{"compound": "rock-salt CTi", "space_group": "No. 225", "method": "optB86b-vdW", "remark": "without LO-TO splitting", "highest optical phonon frequency at Γ [cm⁻¹]": 526}
{"compound": "Ti", "space_group": "No. 229", "system": "under 10 GPa", "method": "GGA-PBE", "average DOS within approximately ±0.2 eV of the Fermi level [states/eV per atom]": 2.042, "mean magnitude of the group velocity on the Fermi surface [10⁵ m/s]": 3.234}
{"compound": "Fe2GeS4", "space_group": "No. 227", "system": "+1.6% biaxial strain parallel to (001), zero out-of-plane strain", "method": "PET-OMat-S (machine-learned potential)", "E_strained − E_unstrained [meV per atom]": 6.516, "average in-plane stress (tensile positive) [GPa]": 3.860}
{"compound": "C6Cs2IrLiN6", "space_group": "No. 225", "system": "+3.6% isotropic strain within the (001) plane", "method": "mBJ", "calculated Eg (direct) [eV]": 6.269}
{"compound": "ordered W0.25Mo0.75N", "space_group": "No. 187", "method": "PET-OMAD-S (machine-learned potential)", "bulk modulus B [GPa]": 349}
{"compound": "C4Dy2Fe", "space_group": "No. 72", "method": "GGA-PBE", "remark": "4f levels left out", "calculated gap between occupied and unoccupied bands at the sampled k-points (may overestimate the band gap, reported as 0 below 0.1 eV) [eV]": 0.00}
{"compound": "Li16N8OSb2", "space_group": "No. 148", "method": "SevenNet-l3i5 (machine-learned potential)", "bulk modulus B [GPa]": 83}
{"compound": "ReS2Te2W", "space_group": "No. 187", "method": "PBE+D3(BJ)", "ΔHf [eV/atom]": -0.19}
{"compound": "ordered Ti2In0.5Al0.5N", "space_group": "No. 187", "method": "MACE-MPA-0 (machine-learned potential)", "bulk modulus B [GPa]": 148}
{"compound": "ordered In0.25Ga0.5Al0.25Sb", "space_group": "No. 8", "method": "GGA-PBE", "remark": "doubtful: it includes the strain energy of another functional's geometry", "ΔHf [eV/atom]": -0.11}
{"compound": "C2CuGaO6", "space_group": "No. 148", "method": "MACE-MPA-0 (machine-learned potential)", "remark": "without LO-TO splitting", "highest optical phonon frequency at Γ [cm⁻¹]": 1330}
{"compound": "wurtzite AlN", "space_group": "P63mc", "system": "+3.6% uniaxial strain along [11-20], other dimensions held", "method": "HSE06@PBE", "calculated Eg (direct) [eV]": 4.950, "experimental value": "unstrained AlN (hexagonal, P63mc): band gap 6.28 eV (0 K)"}
{"compound": "ordered Sc0.25In0.25Al0.5N", "space_group": "No. 82", "system": "+1% isotropic strain within the (001) plane", "method": "LDA", "E_strained − E_unstrained [meV per atom]": 1.334, "average in-plane stress (tensile positive) [GPa]": 1.718}
{"compound": "Co2NbO7Os", "space_group": "No. 9", "method": "PBE+U", "ΔHf [eV/atom]": -1.75}
{"compound": "Bi2Te2S", "system": "sheet, +3.6% uniaxial strain along a shortest lattice vector", "method": "r²SCAN", "remark": "without LO-TO splitting", "highest optical phonon frequency at Γ [cm⁻¹]": 223}
{"compound": "Cl3Fe", "system": "isolated sheet", "method": "r²SCAN", "remark": "not the ground state", "net spin moment [Bohr magnetons per atom]": 1.25}